Computed values

monoclinic CuInSn (Cm) was studied in LDA, where its formation enthalpy equals 0.15 eV/atom.
tetragonal Li6GeWS8 (P-42m) was studied in PET-MAD-S 1.6 (machine-learned potential), where its wavenumber of the lowest-lying optical phonon at the Brillouin zone centre (negative if imaginary) equals 25.18 cm-1.
trirutile magnesium tantalate (-0.8% uniaxial strain along [001]) was studied in GGA-PBE, where its hole effective mass (harmonic mean over directions) equals 1.925 m_0.
Within GGA-PBEsol, trigonal Hf2Zr2SnS10 (P-3m1) is found to have an electron effective mass of 0.53 m_0.